We ran r²SCAN+rVV10//rev-vdW-DF2 on Hacac adsorbed on Al/Co-terminated CoAl(110) (Hacac: acetylacetone (enol)) (remark: the same calculation in rev-vdW-DF2 missed its lab check; the slab's lower magnetic state isn't used) and found that its ΔE_ads (negative for stable adsorption) is -1.89 eV and its formation energy (gas-phase references: CH₄, H₂O, H₂) is 4.13 eV.

We ran r2SCAN on the 180° domain wall parallel to (112̄0) in GaN (wurtzite, P6_3mc) (armchair inversion domain boundary, -3% biaxial strain perpendicular to the c axis) (remark: not checked against measurements) and found that its EDW is 447 mJ/m², its DW migration barrier (whole wall, one step) is 401.7 mJ/m² and its ΔP across the domain wall is 292.7 μC/cm².

We ran scalar-relativistic r²SCAN on an isolated neutral Zn–Hf atom pair (lowest electronic state found, unrestricted calculation) and found that its ⟨S²⟩ at 2.4 Å is 2.24 and its ⟨S²⟩ at 2.6 Å is 2.20.

When Al₀.₆₇Sc₀.₃₃N in the sodium chloride structure with Be occupying 8.33% of the cation positions and O occupying 8.33% of the anion positions (fully relaxed Al₂₈Sc₁₆Be₄N₄₄O₄ supercell, one special quasi-random structure) is calculated with HSE06 on r²SCAN+rVV10 geometries (remark: not checked against measurements), the valence band top measured from that of the wurtzite phase, using anion alignment is 0.76 eV and the conduction band edge position relative to the wurtzite conduction band edge, aligned at the anions is -0.72 eV.

We ran r2SCAN on the H_O defect, a single H in place of O, in a-In₂O₃ (total charge -1, r(In–H) = 1.75 Å, r(H···O) = 2.56 Å to the nearest O) (remark: a learned potential made the glass; this method's wavenumbers just missed their lab check) and found that its highest harmonic vibrational frequency of H is 1655 1/cm and its net atomic charge of H from Bader analysis is -0.35 e.

We ran PBE0-D3(BJ)//ωB97X-D3(BJ) on the reaction AlH(OSiH₃)(g) → Al(OSiH₃)(g) + H(g) (remark: not checked against measurements) and found that its 0 K bond dissociation energy is 1.47 eV.

We ran B3LYP-D4/C-PCM on F⁻-induced rupture of the Ge–Ge bond in the model SiGe cluster Ge(GeH₃)(SiH₃)(OH)-GeH₃ in water (explicit solvation by 3 extra waters, 1 molar etchant, direct channel, not via an adduct) (remark: this method missed its lab check; ωB97M-V's barriers for Ge and SiGe are far above those from measured etch rates) and found that its free energy difference at 25 °C between the two points that fix the ωB97M-V barrier (upper minus lower) is 135.8 kJ mol⁻¹.

When a C atom (bonded to 3 H and Zr; one of 2 alike) of gaseous bis(cyclopentadienyl)dimethylzirconium (ZrCp2Me2) (isolated molecule) is calculated with r²SCAN ΔSCF on r²SCAN+rVV10 geometries (remark: its lab check passed, but lacked some of these elements), the C 1s core ionization energy (vacuum-level reference, calibrated using one measured peak) is 288.39 eV, the C 1s BE shift from C with 4 bonded H neighbors in CH₄ vapor is -2.45 eV, the initial-state contribution to the C 1s core-level shift relative to C bonded to 4 H in gas-phase CH₄ is -0.89 eV and the final-state contribution to the C 1s core-level shift relative to C bonded to 4 H in gas-phase CH₄ is -1.56 eV.